Computed values

crystal  system  method  remark  core-level O 1s binding-energy shift (relative to O bonded to C in gaseous CO2) [eV]
amorphous InGaZnO4 with 6.9 OH per nm²  O atom (in CO2; bonded to C, and to 2 Zn of the surface) of reacted CO2 (turned into CHO3 (with OH from the slab, on In and Zn)), coverage 0.86 per nm²  HSE06 ΔSCF on r²SCAN+rVV10 geometries  not checked against measurements; one small patch, and a learned potential made the glass; the surface is metastable, as it has a lower form; other products may be lower  -4.30